DFT results

Calculations on the gas-phase dissociative ionization e⁻ + BH3(OMe2) → BH3 + Me2O⁺ + 2 e⁻ with B2GP-PLYP-D3(BJ)//ωB97X-D3(BJ) (remark: not checked against measurements) yield an Eth (thermochemical, 0 K) of 10.55 eV.
With PBE0-D3(BJ)//ωB97X-D3(BJ), we obtain for the gas-phase dissociative electron attachment e⁻ + CH2=CMeCOOMe → CH3C(CH2)CO + OCH3⁻ (parent molecule: methyl methacrylate) (remark: not checked against measurements) an Eth (thermochemical, 0 K) of 2.67 eV.
With ωB97M-V//ωB97X-D3(BJ), we obtain for the gas-phase dissociative ionization e⁻ + MgCl(NMe2) → Mg(NMe2)⁺ + Cl + 2 e⁻ (remark: not checked against measurements; a ground state's spin is unsure) an Eth (thermochemical, 0 K) of 11.75 eV.
With PBE0-D3(BJ)//ωB97X-D3(BJ), we obtain for the gas-phase dissociative electron attachment e⁻ + RhOF → RhF⁻ + O (remark: not checked against measurements; a ground state's spin is unsure) an Eth (thermochemical, 0 K) of 2.83 eV.